Calculated properties

crystal  symmetry  system  functional  result
YZrCu2Ge2  P-6m2  -  r2SCAN  cell volume per atom 17.8 A^3/atom
GaSiP  R3m  -  r2SCAN  frequency of the lowest Γ-point optical mode (negative values denote imaginary frequencies) 74.18 1/cm; directionally averaged lattice thermal conductivity κL at 300 K 57.61 W m-1 K-1; κ_lat ⊥ c at 300 K 63.31 W m-1 K-1; c-axis component of the lattice thermal conductivity tensor at 300 K 46.20 W m-1 K-1; orientation-averaged phonon thermal conductivity at 300 K for isotopically pure material 60.26 W m-1 K-1
TaGe2  P4/nmm  -  PET-OMAD-S (machine-learned potential)  formation energy per atom -0.23 eV/atom
HfRuCuSi2  I-4m2  -  HISS  cell volume per atom 14.3 A^3/atom
Ga4NAs3  Pmm2  -  GFN1-xTB (tight binding)  frequency of the lowest Γ-point optical mode (negative values denote imaginary frequencies) 57.18 1/cm
Li4CuNCl2  Immm  -  BEEF-vdW  formation energy per atom -1.12 eV/atom
CdLa3O  Pm-3m  +2% strain along the [110] axis, no transverse cell relaxation  PBEsol  E_strain 3.362 meV/atom; applied uniaxial stress (σ > 0 for tension) 2.171 GPa
ordered AlP0.25As0.75  P-4m2  -  PET-OMAD-S (machine-learned potential)  bulk modulus 71 GPa
W2VSi6  Fmmm  -  r2SCAN  room-temperature resistivity 19.2 uOhm cm
ordered BeHg0.5Zn0.5S2  Cm  -  SevenNet-l3i5 (machine-learned potential)  G_Hill 30.69 GPa; Young's modulus (Voigt–Reuss–Hill average) 80.79 GPa; νH 0.316; longitudinal wave velocity of the polycrystalline aggregate 4.993 km s⁻¹; aggregate shear-wave velocity VS 2.588 km s⁻¹; θD from elastic constants 325.1 K
full-Heusler Co2MnGa  -  under uniaxial strain of +4.5% in the [111] direction  r2SCAN  cell volume per atom 11.8 A^3/atom
YNi4Sn  Cmmm  -  rVV10  density of states within about 0.4 eV of the Fermi energy 0.861 states/eV per atom
CsAg2Cl2I  P2_1/m  -  PBEsol  computed energy gap 2.20 eV
LaIr  P6_3/mmc  -  r2SCAN  room-temperature resistivity 20.6 uOhm cm
Zr3IrCuNiAl3  P-6  -  PET-OMat-S (machine-learned potential)  cell volume per atom 16.8 A^3/atom
GeAs2Te4  R-3m  +2.4% biaxial strain parallel to (0001), zero out-of-plane strain  r²SCAN+rVV10  E_strain 11.51 meV/atom; average in-plane stress (tensile positive) 2.619 GPa
ScGaAlN3  I4mm  -  DD-RSH-CAM  computed minimum direct band gap 2.217 eV
alpha-NaFeO2-type SrHfN2  R-3m  -  LDA  cell volume per atom 13.5 A^3/atom
W2CuGa  Pmmm  -  r2SCAN  frequency of the lowest Γ-point optical mode (negative values denote imaginary frequencies) -51.44 1/cm
ordered GeS0.2Se0.6Te0.2  R3m  at 3 GPa  HSEsol+SOC  computed energy gap 0.39 eV
La6Sb3SeS2  C2/m  -  MACE-MPA-0 (machine-learned potential)  bulk modulus 60 GPa
Ba3FeBi2O9  P-3m1  [11-20]–[1-100] shear strain: +2.25%  HSE06  magnetic moment per atom 0.31 μB/atom
WVN  P3m1  -  HSE06  θD from elastic constants 499.7 K
ZnNi2V2O8  Cmce  -  LDA+U  maximum local spin moment 1.687 Bohr magnetons